First-principles data

Task: estimate the RPBE result for MgGeSb2 [I-42d].
Answer: DFT-RPBE CO adsorption energy -0.27 eV

Q: What does RPBE give for the PbBi₁₅Mg₈Te₃₂(001) surface [Cm]?
A: The DFT-RPBE CO adsorption energy is -0.01 eV, the DFT-RPBE COOH adsorption energy is 0.34 eV and the difference in adsorption energies ΔΔE_ads(CO − COOH) at the RPBE level is -0.35 eV.

Task: estimate the RPBE result for the NiCuSb₂(01-12) surface [P-3m1].
Answer: DFT-RPBE CO adsorption energy -0.93 eV

Task: estimate the RPBE result for the long-period superstructure epsilon-Cu₃Sn(010) surface.
Answer: DFT-RPBE CO adsorption energy -0.39 eV

Q: What does RPBE give for the Ca₂NiAu(001) surface [Pmma]?
A: The DFT-RPBE CO adsorption energy is -1.50 eV.

Q: What does RPBE give for the HfIr₅Ga₂(112) surface [P4/mmm]?
A: The DFT-RPBE CO adsorption energy is -2.19 eV.

Task: estimate the RPBE result for the InSnO₂(01-15) surface [R-3m].
Answer: DFT-RPBE CO adsorption energy -0.02 eV

Q: What does RPBE give for the Nb₄N₅(001) surface [I-4m2] (slab: large)?
A: The DFT-RPBE CO adsorption energy is -0.09 eV.